First-principles data

Formula  Case  Functional  net Bader charge of the nitrogen atom in the ground state [e]  Bader charge of N with the core hole (hole charge included) [e]
NH2- and NH-covered beta-phase Si3N4(0001) (6.0 and 6.0 per nm², respectively)  surface N atom (bonded to 2 H and Si, and to In of the adsorbate; donating an H bond to N; level with the adsorbate-free surface's top heavy atom) beside intact adsorbed InMe3, coverage 0.67 per nm²  r2SCAN on r2SCAN+rVV10 geometries  -1.61  -1.44